Zn$_5$MgSe$_6$ (P3m1)
functional: GLLB-SC
electron effective mass: 0.13 electron masses

monteponite (CdO), ε$_{biax}$ = +0.8% in the (001) plane
functional: DFT-PBEsol
lowest optical phonon at the zone centre (negative if imaginary): 235.9 cm⁻¹

SnCeMg (I4/mmm), ε$_{biax}$ = +1% in the (100) plane
functional: PET-OMat-S (machine-learned potential)
volume: 28.1 Å³ per atom

In$_2$Ba$_3$As$_3$P (C2), at 3 gigapascals
functional: hybrid DFT (HSE06)
lattice constant a: 14.08 Å
lattice constant b: 10.91 Å
lattice constant c: 7.007 Å
density: 5.540 g/cm³
mean distance to the nearest neighbour: 2.778 Å
shortest distance from In to its first shell of neighbours: 2.548 Å

NbSiP (P4/nmm)
functional: optB88-vdW
theoretical band gap: 0.00 eV

Zn$_4$CdSTe$_4$ (I$\bar{4}$)
functional: DFT-PBEsol
elastic Debye temperature: 224.5 K

pyrite-type MgO$_2$, ε$_{biax}$ = -1.5% in the (001) plane
functional: DFT (r2SCAN)
remark: without LO-TO splitting
highest zone-center phonon: 921 cm⁻¹

NbAsS (Immm), -1.5% uniaxial strain parallel to [001]
functional: DFT-PBEsol
density of states within about 0.2 eV of the Fermi level: 0.731 states/eV per atom
energy relative to the unstrained cell: 1.877 meV/atom
uniaxial stress, positive in tension: -2.357 GPa

Cd2Ag3 (Immm), -4.5% uniaxial strain along [001]
functional: optB88-vdW
remark: without LO-TO splitting
highest zone-center phonon: 153 cm⁻¹

AlLi$_2$H$_5$ (P4/mmm)
functional: DFT-PBEsol
hole mass (harmonic mean over directions): 0.738 m_e

SnAl$_2$Ru$_3$ (P$\bar{3}$m1)
functional: hybrid DFT (HSE06)
density of states within about 0.2 eV of the Fermi level: 0.325 states/eV per atom
shear modulus (Hill average): 123.8 GPa
Young's modulus (Hill average): 313.3 GPa
elastic constant C11: 383.9 GPa
elastic constant C12: 141.1 GPa
elastic constant C13: 144.5 GPa

Zn$_3$BeTe$_4$ (I$\bar{4}$2m), ε$_{biax}$ = -2% in the (001) plane
functional: OFR2
volume: 25.8 Å³ per atom